PBEsol run on La3N6Ti2, thin (101)-oriented layer, ~8 Å thick, indexed on the ordered crystal's axes, outermost Ti replaced by V finished: calculated smallest direct gap = 0.802 eV
HSE06 run on Ba2SiO4 [P21/m], (010) surface, 8.5 Å film finished: calculated smallest direct gap = 4.642 eV
r2SCAN run on CdInPSe, thin (11-20)-oriented layer, ≈8-Å-thick layer, indices in the ordered crystal's lattice basis finished: calculated smallest direct gap = 1.703 eV
HSEsol+SOC run on (100)-oriented tetragonal Br2CsF2Rb surface [#107], 4.2 Å slab finished: calculated smallest direct gap = 3.749 eV
MS1 run on monoclinic Bi2In2Sb2Te9 [#8], 2D form, number of layers: 2 finished: calculated smallest direct gap = 0.279 eV
HSE06+D3 run on monoclinic ScOI (scandium oxyiodide) [#12], 2D form, number of layers: 2 finished: calculated smallest direct gap = 3.329 eV
HSE06 run on (100)-oriented tetragonal LiO2RbZn surface [#119], 7.0 Å slab finished: calculated smallest direct gap = 3.145 eV
HISS run on (100)-oriented monoclinic As3GaIn4P2 surface [#5], 9.3 Å slab finished: calculated smallest direct gap = 1.776 eV